DFT results

| formula | symmetry | system | functional | remark | result |
|---|---|---|---|---|---|
| Y6Ru2In | Immm | (101) surface, ending in half a plane of In over Ru | r2SCAN | - | mean in-plane tensile surface stress 0.5 N/m |
| (0001)-oriented AlNiZr surface | #189 | terminated by Zr3Ni over Ni2Al3 | r2SCAN | - | WF 3.50 eV |
| (10-11)-oriented Sn5Al4Li9 surface | #164 | terminated by a half-occupied layer of Li over Sn | r2SCAN | - | WF 3.74 eV |
| C15H15Cl5Cu5N3S3 | Cm | (010) surface, ending in H over H, CN, C2H2 and Cl, from the bulk band edges | r²SCAN+rVV10 | - | ionization potential (IP) 3.20 eV |
| strontium metagermanate | #2 | Li substituting for Sr (Li_Sr), atomic position 2i: 0.42, 0.84, 0.99 | HSE06 | further charges may be stable | acceptor ionization energy (0/-) 0.83 eV; (0/-) acceptor level below the conduction band 4.42 eV |
| palladium(II) iodate | #61 | native Pd interstitial (Pd_i) | r²SCAN+rVV10 with HSE06 band edges | - | emission linewidth at 300 K for hole capture by the 0 charge state 0.47 eV |
| ZrTeS4 | #10 | - | r²SCAN+rVV10 | - | 1L electron affinity 4.77 eV; layer thickness d (between outermost atomic centres) 2.95 angstrom; monolayer strain on release from the crystal 0.0 %; interlayer distance in the bulk crystal 5.85 angstrom; closest atomic contact between neighboring layers 3.64 angstrom |
| In2ZnTe3Se | #1 | In antisite on the Zn site (In_Zn) | HSE06 | - | (+/0) donor level above the valence band 1.63 eV; donor ionization energy (+/0) 0.02 eV |